Calculated properties

copper–strontium neutral-atom pair in isolation, lowest electronic state found, classical scattering by the repulsive part of the potential, by centre-of-mass energy
functional: scalar-relativistic CCSD(T)
remark: not checked against measurements; less sure, as one determinant describes the pair poorly
elastic momentum-transfer cross section Q_m at 100 eV: 3.86 Å²
elastic momentum-transfer cross section Q_m at 300 eV: 2.41 Å²
elastic momentum-transfer cross section Q_m at 1000 eV: 1.37 Å²
elastic momentum-transfer cross section Q_m at 3000 eV: 0.717 Å²

L12 scandium trialuminide, Li dopant on an Al site (Li_{Al})
functional: PBEsol
remark: not checked against measurements
defect relaxation volume: 1.5 Å3
minimum dE_f/dε over defect orientations for biaxial tensile strain in the (001) plane: -16 meV/%
upper bound over defect orientations of the formation energy change per unit tensile biaxial strain in the (001) plane: -8 meV/%
dE_f/dε for uniaxial stress ∥ [100] (ε > 0 in tension, min. over orientations): -10 meV/%
strain derivative of the defect formation energy for uniaxial stress along [100] (tensile strain positive), maximum over defect orientations: -3 meV/%

single Pt adatom on suspended graphene with a six-atom vacancy formed by removing one hexagonal ring, where it lands
functional: r2SCAN+rVV10
Pt Bader charge: 0.32 e
Hirshfeld spin moment of Pt: 0.05 μB
total magnetization: 1 μB
minimum Pt–C distance: 1.88 Å

borosilicate glass with four B to 15 Si (modelled as Si30B8O72), reaction B-O + HF → B-F + H-O of one molecule with one B-O bond, at one 1.36 Å bond picked as typical, with the attacked B bonded to 3 O, and the leaving O to 1 B and 1 Si at an angle of 125° to the bond, at the transition state
functional: r2SCAN+rVV10
remark: the glass is a bond-switching model; the attacked bond doesn't fully break
net atomic charge on the attacked B (Bader): 2.44 e
net atomic charge of the leaving O from Bader analysis: -1.55 e
net Bader charge on the reacting molecule's F: -0.77 e
QTAIM charge of the transferred H atom: 0.68 e

gaseous Nb(OMe)2⁻, triplet, anion of: dimethoxoniobium
functional: PBE0-D3(BJ)//ωB97X-D3(BJ)
remark: the singlet is spin-contaminated, so the true gap is probably about twice this
ΔE_elec(singlet − triplet): 0.27 eV

La(Hf) substitutional point defect at the 180° domain wall with (100) wall plane in FE orthorhombic Pca2_1 HfO2, with the tetragonal pattern kept and the polar layers in register, charge -1, defect at (0.5, 0, 0.5) of the non-polar parent's cell, one defect per 51 Å² of wall, wall moving with oxygen staying in its cation tetrahedron
functional: LDA on r2SCAN+rVV10 geometries
remark: not checked against measurements; the fixed cell favours places midway through a step; depends on the cell's width; uncorrected for its images' field, which can attract the wall
barrier to the wall stepping through the defect in the more favorable direction: 0.030 eV
activation energy for the domain wall to step through the defect (harder direction): 0.032 eV
overall DW propagation barrier across the defect site (easier direction): 0.397 eV
overall barrier to wall passage through the defect, higher-barrier direction: 0.399 eV

amorphous mixed oxide of indium, gallium and zinc in the atomic proportions 1:1:2, Zn atom (bonded to 5 O at 1.97 to 2.29 Å), defect-free, quenched sample 6
functional: r2SCAN with semicore states
remark: such values missed their lab check; a learned potential made the glass
⁶⁷Zn C_Q: 32.1 MHz

EtOH adsorbed on bare CoSi2(111), ending in a Si-Co-Si trilayer, coverage 0.91 per nm², intact
functional: r2SCAN+rVV10
Bader charge on the adsorbate (net, positive for electron loss): -0.06 e
ΔΦ_ads: -1.24 eV

free-standing (100)-cut slab of Pbca TiO2 (brookite) containing 6 layers of metal atoms, indexed on a 9.2 × 5.4 × 5.1 Å cell, with 1 × (O replaced by 2 F) on each face per 28 Å² cell
functional: one-shot HSE06 on r2SCAN+rVV10 orbitals and geometries
remark: not checked against measurements; one-shot gaps come out too wide in this compound; the k-mesh can miss a band edge
mean electron affinity χ of the two faces, referenced to the bulk conduction band minimum: 5.18 eV

gas-phase reaction CuEt → CuH + C2H4
functional: transition-state theory on ωB97M-V//PBE0-D3(BJ)
remark: not checked against measurements
log10(k∞/s⁻¹) at 200 °C: -6.3
log10(k∞/s⁻¹) at 300 °C: -2.9
log10(k∞/s⁻¹) at 400 °C: -0.5

the reaction Ni(CH3CH(CH3)NCHCHNC(CH3)CH3)(iPr-dad)* → Ni(iPr-dad)* + CH3CH(CH3)NCHCHNC(CH3)CH3* on Ni/Si-terminated NiSi(111), iPr-dad: 1,4-diisopropyl-1,4-diazabutadiene
functional: r2SCAN+rVV10//rev-vdW-DF2
remark: the same calculation in rev-vdW-DF2 missed its lab check; close to its periodic image, so may depend on the cell's size; the barrier may be far too high, as the path may not begin at the reactant's lowest pose; no saddle was found on the path
E_a along the proposed path (from the adsorbed reactant): 0.66 eV

hydrogenated amorphous silicon, with 10% H (modelled as H12Si108), reaction Si-Si + H2O → Si-OH + H-Si of one molecule with one Si-Si bond, at one 2.35 Å bond picked as typical, with the attacked Si bonded to 4 Si, and the leaving Si to 4 Si at angles of 98°, 100° and 102° to the bond
functional: PBE0-D3(BJ) on r2SCAN+rVV10 geometries
remark: barely checked against measurements; a learned potential made the glass; other bonds change too; probably about 0.2 eV too low, to judge by coupled cluster on molecules; the highest of 3 saddles
activation energy relative to the molecule's lowest-energy state next to the bond: 1.07 eV